Computed values

Compound & Symmetry & Functional & Calculated energy band gap [eV] \\
\hline
hexagonal Ag2 Ba1 Si1 & P63/mmc, no. 194 & hybrid DFT (HSE06) & 0.00 \\